Q: What does r²SCAN give for substitutional lanthanum on the yttrium site (La_Y) in Ni₃YSi₂ (space group P6₃/mmc) (x_La = 25%)?
A: The density of states within about 0.4 eV of the Fermi level is 0.556 states/eV per atom.

Task: estimate the SOGGA result for substitutional manganese on the niobium site (Mn_Nb) (12-fold site) in Nb₃B₂ (space group P4/mbm) (x_Mn = 8.33%).
Answer: density of states within about 0.4 eV of the Fermi level 0.355 states/eV per atom

Task: estimate the HSE result for In substituting for Si (next to 4 Ir and 1 Si) in La2Ir3RhSi4 (space group C222) (1 in 12).
Answer: density of states within about 0.4 eV of the Fermi level 0.289 states/eV per atom

Task: estimate the r²SCAN result for substitutional germanium on the indium site (Ge_In) (11-fold site) in In₅PtCa (space group P4/mmm) (on 1 of 20 sublattice sites).
Answer: density of states within about 0.4 eV of the Fermi level 0.342 states/eV per atom

Q: What does r2SCAN+SOC give for substitutional tungsten on the rhodium site (W_Rh) in RhTi₂ (space group I4/mmm) (on 1 of 9 sublattice sites)?
A: The density of states within about 0.4 eV of the Fermi level is 0.802 states/eV per atom.

Task: estimate the SCAN+rVV10 result for ScLaI₂Br₂ (space group Pm).
Answer: density of states within about 0.4 eV of the Fermi level 0.644 states/eV per atom and energy of mixing from ScIBr and LaIBr in the P21/m structure 15.77 meV/atom

Task: estimate the HSE result for RhTa(001) (space group Pmma) (film 9.6 angstroms in thickness).
Answer: density of states within about 0.4 eV of the Fermi level 0.708 states/eV per atom

Q: What does r²SCAN give for substitutional copper on the zinc site (Cu_Zn) in ZnIr₂V (space group P4/mmm) (on 1 of 8 sublattice sites)?
A: The density of states within about 0.4 eV of the Fermi level is 0.713 states/eV per atom.

Task: estimate the r2SCAN+D3(BJ)+SOC result for a neutral Hf vacancy (3-fold site) in Hf3C2Sb (space group P63/mmc) (48-atom cell).
Answer: density of states within about 0.4 eV of the Fermi level 0.321 states/eV per atom

Task: estimate the r²SCAN result for Ni substituting for Fe in WFePd6 (space group P4/mmm) (1 in 4).
Answer: density of states within about 0.4 eV of the Fermi level 0.651 states/eV per atom, spin polarisation near the Fermi level -32.40 %, net spin moment of the cell 14.85 μB and largest spin moment on one atom 3.620 μB

Task: estimate the GGA-PBEsol result for YAuAgAl (space group F-43m).
Answer: density of states within about 0.4 eV of the Fermi level 0.376 states/eV per atom

Task: estimate the r²SCAN result for Mg substituting for Ge in A15 V3Ge (space group Pm-3n) (1 in 8).
Answer: density of states within about 0.4 eV of the Fermi level 1.192 states/eV per atom

Task: estimate the LDA result for a neutral iridium vacancy (V_Ir) in ZnIrSr₂ (space group R3m) (supercell size: 28 atoms).
Answer: density of states within about 0.4 eV of the Fermi level 0.531 states/eV per atom

Q: What does GGA-PBEsol give for PtNiCo₆Fe₆ (space group Amm2)?
A: The density of states within about 0.4 eV of the Fermi level is 1.153 states/eV per atom, the spin polarisation near the Fermi level is -26.62 % and the largest spin moment on one atom is 2.606 μB.

Task: estimate the r²SCAN result for a neutral calcium vacancy (V_Ca) in Al₂PdPtCa (space group P4/nmm) (supercell size: 40 atoms).
Answer: density of states within about 0.4 eV of the Fermi level 0.442 states/eV per atom

Q: What does GGA-PBEsol give for a neutral nitrogen vacancy (V_N) (site 2 of 2) in Sc₂N (space group R-3m) (supercell size: 24 atoms)?
A: The density of states within about 0.4 eV of the Fermi level is 0.928 states/eV per atom.

Q: What does GGA-PBEsol give for Ga₆PtSr (space group P4/mmm)?
A: The density of states within about 0.4 eV of the Fermi level is 0.293 states/eV per atom.

Q: What does HSE give for substitutional zirconium on the hafnium site (Zr_Hf) in RuTaHf₂ (space group P4/mmm) (on 1 of 16 sublattice sites)?
A: The density of states within about 0.4 eV of the Fermi level is 0.650 states/eV per atom.

Q: What does HSE give for a neutral Ga interstitial in Mg2Pt3Ga2 (space group R-3m) (28-atom cell)?
A: The density of states within about 0.4 eV of the Fermi level is 0.171 states/eV per atom.

Task: estimate the AM05 result for Ni₂PdB (space group Cmcm).
Answer: density of states within about 0.4 eV of the Fermi level 0.729 states/eV per atom

Task: estimate the BLYP result for a neutral chromium vacancy (V_Cr) in Cr₂MnTeO₈ (space group Cmmm) (supercell size: 24 atoms) (remark: not the ground state).
Answer: density of states within about 0.4 eV of the Fermi level 0.380 states/eV per atom, spin polarisation near the Fermi level 29.57 %, net spin moment of the cell 10.81 μB and largest spin moment on one atom 2.589 μB

Q: What does GGA-PBEsol give for Pt3Cu4 (space group R3)?
A: The density of states within about 0.4 eV of the Fermi level is 0.705 states/eV per atom, the shear modulus (Hill average) is 59.79 GPa, the Young's modulus (Hill average) is 164.1 GPa, the elastic constant C11 is 316.4 GPa, the elastic constant C12 is 176.4 GPa and the elastic constant C13 is 153.6 GPa.

Q: What does LDA give for Al substituting for Fe in fcc Fe (space group Fm-3m) (1 in 27)?
A: The density of states within about 0.4 eV of the Fermi level is 1.763 states/eV per atom, the spin polarisation near the Fermi level is -9.17 %, the net spin moment of the cell is 58.64 μB and the largest spin moment on one atom is 2.303 μB.

Q: What does HSE give for Pd2Si (space group P-62m)?
A: The density of states within about 0.4 eV of the Fermi level is 0.179 states/eV per atom.

Task: estimate the rSCAN result for Ag₂KCsF₆ (space group I422).
Answer: density of states within about 0.4 eV of the Fermi level 0.267 states/eV per atom

Q: What does LAK give for substitutional zinc on the tin site (Zn_Sn) in SnCu₅ (space group F-43m) (on 1 of 4 sublattice sites)?
A: The density of states within about 0.4 eV of the Fermi level is 0.368 states/eV per atom.

Task: estimate the GGA-PBEsol result for a neutral antimony-on-germanium antisite defect (Sb_Ge) (6-fold site) in GeBiSbTe₄ (space group P2) (supercell size: 28 atoms).
Answer: density of states within about 0.4 eV of the Fermi level 0.287 states/eV per atom

Task: estimate the GGA-PBEsol result for a neutral Hf-on-Ti antisite (site 1 of 3) in HfTi3Pd2 (space group P4mm) (24-atom cell).
Answer: density of states within about 0.4 eV of the Fermi level 0.734 states/eV per atom

Q: What does MS1 give for a neutral silver vacancy (V_Ag) (site 1 of 2) in AlAg₃Au₄ (space group P4/mmm) (supercell size: 32 atoms)?
A: The density of states within about 0.4 eV of the Fermi level is 0.283 states/eV per atom.

Q: What does HSE give for Bi substituting for Al in tetragonal Pt3Al (space group P4/mbm) (1 in 8)?
A: The density of states within about 0.4 eV of the Fermi level is 0.404 states/eV per atom.

Task: estimate the HSE result for Sn₂AgPdBa (space group Cmme).
Answer: density of states within about 0.4 eV of the Fermi level 0.422 states/eV per atom

Task: estimate the mTASK result for NbRhPtPd (space group I-4m2).
Answer: density of states within about 0.4 eV of the Fermi level 0.575 states/eV per atom